Computed values

r²SCAN predicts that the yttrium tantalum oxide YTa3O6 in P-62m, no. 189 has a crystal density of 9.51 g/cm^3, an energy above the lowest-energy combination of other phases of 47 meV/atom and a cohesive energy of the solid of 7.47 eV per atom.
PBEsol gives LuHfZnGa3Al10 in P4mm, no. 99 a crystal density of 5.61 g/cm^3 and a DOS at EF of 0.37 per eV per atom.
r2SCAN+rVV10 predicts that the silver magnesium cadmium telluride Ag2Mg2CdTe4 in C2/m, no. 12 has a crystal density of 6.02 g/cm^3, an energy above the lowest-energy combination of other phases of 90 meV/atom and a cohesive energy of the solid of 2.88 eV per atom.
In experiments on MoSe2 (2H, P63/mmc), the density is 6.9 g/cm³. In experiments on MoSe2 (P63/mmc), the cohesive energy is 4.55 eV per atom (heats of formation). r2SCAN+rVV10 gives 3R-MoSe2 in R3m a crystal density of 6.81 g/cm^3, an energy above the lowest-energy combination of other phases of -235 meV/atom and a cohesive energy of the solid of 4.56 eV per atom.
r²SCAN gives RbAuS in Cmcm a crystal density of 5.70 g/cm^3 and an energy above the lowest-energy combination of other phases of -27 meV/atom.
r²SCAN predicts that the magnesium zirconium titanium boride MgZrTiB6 in P6mm, no. 183 has a crystal density of 4.43 g/cm^3, an energy above the lowest-energy combination of other phases of 26 meV/atom, a cohesive energy of the solid of 6.23 eV per atom and a DOS at EF of 0.08 per eV per atom.
r²SCAN gives Cu7S3Cl4 in P3m1 a crystal density of 4.32 g/cm^3, an energy above the lowest-energy combination of other phases of 4 meV/atom, a cohesive energy of the solid of 3.44 eV per atom and a DOS at EF of 0.65 per eV per atom.
r2SCAN+D4 gives the mercury gallium telluride HgGa2Te2 in R-3m, no. 166 a crystal density of 6.21 g/cm^3 and an energy above the lowest-energy combination of other phases of 90 meV/atom.
As measured, Pb (Fm-3m) has a density of 11.34 g/cm³ (cast) and a cohesive energy of 2.03 eV per atom (0 K). r²SCAN gives Pb in P63/mmc a crystal density of 11.05 g/cm^3, an energy above the lowest-energy combination of other phases of 8 meV/atom, a cohesive energy of the solid of 2.81 eV per atom and a DOS at EF of 0.52 per eV per atom.
r2SCAN+rVV10 gives GeSb2Te in P63mc, no. 186 a crystal density of 6.07 g/cm^3, an energy above the lowest-energy combination of other phases of 38 meV/atom and a cohesive energy of the solid of 3.06 eV per atom.
In experiments on AlN (P63mc), the cohesive energy is 1113 kJ/mol, or 5.768 eV per atom (heats of formation). In experiments on AlN (wurtzite, P63mc), the density is 3.26 g/cm³ (300 K). r²SCAN gives AlN in P6122 a crystal density of 2.11 g/cm^3, an energy above the lowest-energy combination of other phases of 746 meV/atom and a cohesive energy of the solid of 5.08 eV per atom.
r²SCAN predicts that CsKMgBr2Cl2 in Pmc21 has a crystal density of 3.21 g/cm^3, an energy above the lowest-energy combination of other phases of 63 meV/atom and a cohesive energy of the solid of 3.26 eV per atom.
r²SCAN gives Ti7B10N2 in R-3m, no. 166 a crystal density of 4.71 g/cm^3, an energy above the lowest-energy combination of other phases of 45 meV/atom, a cohesive energy of the solid of 6.72 eV per atom and a DOS at EF of 0.32 per eV per atom.
r²SCAN predicts that the neodymium lutetium fluoride NdLuF6 in P321, no. 150 has a crystal density of 7.52 g/cm^3 and an energy above the lowest-energy combination of other phases of 33 meV/atom.
In the lab, BeSiN2 (wurtzite, P63mc) shows a density of 3.12 g/cm³ (pycnometric). r2SCAN+rVV10 predicts that chalcopyrite BeSiN2 in I-42d has a crystal density of 3.26 g/cm^3, an energy above the lowest-energy combination of other phases of -148 meV/atom and a cohesive energy of the solid of 6.03 eV per atom.
r2SCAN+U predicts that güggenite (Cu2MgO3) has a crystal density of 5.57 g/cm^3 and an energy above the lowest-energy combination of other phases of 19 meV/atom.